Computed values

Compound; Symmetry; Functional; Result
MnFe6Ga; Fm-3m; DFT-r2SCAN; "ρ_calc 7.97 g/cc; E_coh 4.25 eV/atom; density of states at the Fermi energy 0.399 per eV per atom"
orthorhombic Ce1 Tl1; Cmcm; DFT-r2SCAN; ΔEf -0.4 eV/atom
trigonal I6 Sn1 Th1; P-31c; r2SCAN+rVV10; ΔEf -1.0 eV/atom
Mn2Fe3F15; C2/c; r2SCAN+U; ΔEf -2.7 eV/atom